* AlN, Ga replacing Al adjacent to S replacing N, charge +1: r²SCAN (remark: such values missed their lab check) initial-state N 1s core-level binding energy shift relative to the pristine crystal, averaged over 2 atoms at 2.4 Å from the defect center (lower value of 2 inequivalent site types at that distance) 0.74 eV, initial-state chemical shift of the nitrogen 1s binding energy, referenced to the perfect lattice, for the atom with the higher value of 2 distinct kinds lying 2.4 Å from the centre of the defect 0.80 eV, initial-state N 1s core-level shift ΔE_B with respect to the perfect crystal for the atom at 3.0 Å from the defect centre 0.45 eV, initial-state E_B(defective) − E_B(pristine) for N 1s, averaged over 2 atoms 3.8 Å from the defect center 0.41 eV, initial-state N 1s core-level shift ΔE_B with respect to the perfect crystal for the atom at 5.3 Å from the defect centre 0.68 eV
* GaN, In replacing Ga adjacent to the H interstitial, charge +1: r²SCAN (remark: such values missed their lab check) initial-state N 1s core-level shift ΔE_B with respect to the perfect crystal for the atom at 0.6 Å from the defect centre 1.29 eV, initial-state E_B(defective) − E_B(pristine) for N 1s, averaged over 3 atoms 3.0 Å from the defect center 0.40 eV, initial-state N 1s core-level shift ΔE_B with respect to the perfect crystal for the atom at 3.1 Å from the defect centre 0.55 eV, initial-state E_B(defective) − E_B(pristine) for N 1s, averaged over 3 atoms 3.2 Å from the defect center 0.49 eV, initial-state E_B(defective) − E_B(pristine) for N 1s, averaged over 2 atoms 3.4 Å from the defect center 0.42 eV, initial-state E_B(defective) − E_B(pristine) for N 1s, averaged over 2 atoms 3.5 Å from the defect center 0.45 eV